formula	symmetry	system	theory	remark	result
Pd2 Ti3	P4/mmm	-	MACE-MPA-0 (machine-learned potential)	-	shear modulus (Hill average) 36.18 GPa; Young's modulus (Hill average) 100.4 GPa; elastic constant C11 187.0 GPa; elastic constant C12 111.3 GPa; elastic constant C13 141.9 GPa; elastic constant C33 181.3 GPa
Ga1 Rh7	Fm-3m	B(i)⁰ center, 32-atom cell, Ga-rich	HSE	doubtful: it includes the strain energy of another functional's geometry	defect formation energy -0.10 eV
La6Rh10Pt2Ga3As9	C2	middle pair	r²SCAN	-	shortest distance between the two Pt atoms 4.228 Å
CaV2O5	Pmmn	Al substituting for V, 1 in 8	r²SCAN	-	lattice constant a 3.543 Å; lattice constant b 11.29 Å; lattice constant c 4.935 Å; mean distance from the doped site to its nearest neighbour 1.712 Å; change in volume per atom -0.842 %
Cl2 Mo1 O2	-	atomically thin sheet	HSEsol	-	calculated widest gap near the Fermi level 3.613 eV; calculated gap between filled and empty levels 3.613 eV
Br1 Cl1 H1 Tl1(010)	Cm	7.5 Å film	r²SCAN	-	electron affinity 2.58 eV
elpasolite Rb2NaTiF6	-	-	r2SCAN+D3(BJ)	-	spin polarisation near the Fermi level 100 %; largest spin moment on one atom 0.784 μB
Ag3 Fr3 Sb2	R-3m	Hg(Ag) center, 1 in 12	r²SCAN	-	lattice constant a 6.836 Å; lattice constant c 23.48 Å; mean distance from the doped site to its 2 nearest neighbours 2.748 Å; change in volume per atom 0.311 %
Ag6 La1 Sr2	P6/mmm	-	r²SCAN	-	volume 25.9 Å³ per atom
Al4NP3	Amm2	neutral P vacancy (site 1 of 2), 32-atom cell	r²SCAN	-	mean outward shift of the defect site's first shell of neighbours -0.086 Å; largest shift of a host atom 0.356 Å
ZnSiO3	R3m	(11-20) surface, 7.8 Å film	r²SCAN	-	electron affinity 3.90 eV
Al7 As3 P3 Sb1	Imm2	V(As)⁰ center (site 3 of 3), 28-atom cell, from the pure elements	r2SCAN+rVV10	doubtful: it includes the strain energy of another functional's geometry	defect formation energy 4.42 eV
ordered In0.625Al0.375As	R3m	-	PBE0-1/3	-	calculated widest gap near the Fermi level 2.254 eV; calculated gap between filled and empty levels 2.254 eV
Hf2 Si4 Ta3(010)	P2_1/c	10.2 Å film	PET-MAD-S 1.6 (machine-learned potential)	-	surface energy 2.70 J/m²
Au1 Cu1 Pd3	C2/c	-	EAM (force field)	without LO-TO splitting	top optical phonon 205 cm⁻¹
Ni2 Pt2 Rh1	C2/m	-	r²SCAN	-	energy of formation -0.07 eV per atom
NiAuAgIn2	P3m1	(11-20) surface, 8.8 Å film	GGA-PBEsol	doubtful	density of states within about 0.2 eV of the Fermi level 0.518 states/eV per atom
CsFeMo2O8	P-3	-	r2SCAN+rVV10	not the ground state	largest spin moment on one atom 4.076 μB
Cs3RbCd2Pb2	Pm	In substituting for Pb (site 2 of 2), 1 in 8	HSE	-	lattice constant a 7.405 Å; lattice constant b 7.091 Å; lattice constant c 7.632 Å; mean distance from the doped site to its 2 nearest neighbours 2.852 Å; change in volume per atom 0.297 %
TaW3	Immm	(010) surface, 6.7 Å film	HSE	-	work function 4.94 eV
Fe4 In1 Ta1	F-43m	-	HSE	-	density of states within about 0.4 eV of the Fermi level 0.514 states/eV per atom; spin polarisation near the Fermi level -46.37 %; largest spin moment on one atom 2.954 μB
Ir1 La3 Pd2 Sn3(10-10)	P-62m	6.5 Å film	r²SCAN	-	surface energy 1.11 J/m²
N3 Nb1 Zr3(001)	Cmcm	9.2 Å film	HSE	doubtful: it includes the strain energy of another functional's geometry	surface energy 1.66 J/m²
Bi1 Br6 Cs1 Ge1	P312	-	r2SCAN+rVV10	doubtful: it includes the strain energy of another functional's geometry	energy of formation -1.20 eV per atom